DFT results

We ran PET-OMat-S (machine-learned potential) on Ag4 Au1 Sc5 [P4/mmm] and found that its elastic constant C44 is 41.80 GPa, its Poisson's ratio (Hill average) is 0.368, its longitudinal speed of sound in a polycrystal is 3.993 km/s, its transverse speed of sound in a polycrystal is 1.826 km/s and its elastic Debye temperature is 225.1 K.

We ran DFT (r2SCAN) on Mo1 S8 Ti1 W2 [P3m1] (biaxially strained by +1.6% in the (0001) plane, cell otherwise fixed) and found that its calculated band gap is 0.00 eV.

When Ag1 Cd1 Cs1 S2 [I-4m2] is calculated with DFT (r2SCAN), the electron effective mass is 0.26 electron masses.

When Cu1 Ir10 Pd1 [P-6m2] is calculated with DFT-PBEsol, the density is 20.71 g/cm³, the mean distance to the nearest neighbour is 2.673 Å, the lattice constant a is 2.715 Å, the lattice constant c is 26.28 Å and the mean distance from the Ir site to its 12 nearest neighbours is 2.703 Å.

When IrRhSi2 [P21/m] is calculated with DFT (r2SCAN), the volume is 13.9 Å³ per atom.

When MnO [R3m] is calculated with DFT-PBEsol (remark: not the ground state), the density of states within about 0.2 eV of the Fermi level is 0.245 states/eV per atom, the spin polarisation near the Fermi level is -23.34 % and the largest spin moment on one atom is 4.404 μB. When MnO (rock-salt, Fm-3m) is measured, the ordered moment is 4.7 μB (for Mn).

We ran SevenNet-0 (machine-learned potential) on Hf1 Ir1 Ni1 [Cmcm] and found that its shear modulus (Hill average) is 37.12 GPa, its Young's modulus (Hill average) is 104.7 GPa, its Poisson's ratio (Hill average) is 0.411, its longitudinal speed of sound in a polycrystal is 4.028 km/s, its transverse speed of sound in a polycrystal is 1.568 km/s and its elastic Debye temperature is 211.2 K.

We ran r2SCAN+D3(BJ) on Mo2 S6 Ti1 [Cm] (biaxial ε_∥ = +2%, (100) plane) and found that its lattice constant a is 12.18 Å, its lattice constant b is 3.278 Å, its lattice constant c is 9.760 Å, its density is 4.324 g/cm³, its mean distance to the nearest neighbour is 2.400 Å and its shortest distance from Mo to its first shell of neighbours is 2.368 Å.

When As1 Bi2 Cl1 Se1 [I-4m2] (pressure: 2 GPa) is calculated with TPSS, the density of states within about 0.2 eV of the Fermi level is 0.103 states/eV per atom.

We ran PET-OMat-S (machine-learned potential) on La3 Mn1 Sb5 [P63/mcm] and found that its volume is 27.8 Å³ per atom.

We ran r2SCAN+rVV10 on Sn2CdO3 [P21/m] (on the lattice of Sn2ZnO3) and found that its density of states within about 0.4 eV of the Fermi level is 0.148 states/eV per atom.

We ran SevenNet-0 (machine-learned potential) on Cl5 Cs2 Na1 Nb1 O1 [I4mm] and found that its formation energy is -1.89 eV per atom.

We ran DFT (LDA) on Al2 Au2 Co1 [I4/mmm] and found that its density of states within about 0.2 eV of the Fermi level is 1.056 states/eV per atom, its spin polarisation near the Fermi level is -65.17 % and its largest spin moment on one atom is 1.559 μB.

We ran DFT (r2SCAN) on ordered Mg0.5Cd0.25Zn0.25O [P3m1] (biaxially strained by +2.4% in the (0001) plane, cell otherwise fixed) (remark: doubtful) and found that its static dielectric constant is 8.4.

We ran evGW@r2SCAN on CoRh3Sb4S4 [R3] and found that its calculated band gap is 1.58 eV.

When RbCrS2O8 [P-3] (+3.6% shear strain between [0001] and [1-100]) is calculated with hybrid DFT (HSE06), the mean distance to the nearest neighbour is 1.626 Å, the shortest distance from S to its first shell of neighbours is 1.439 Å and the longest distance from S to its first shell of neighbours is 1.473 Å.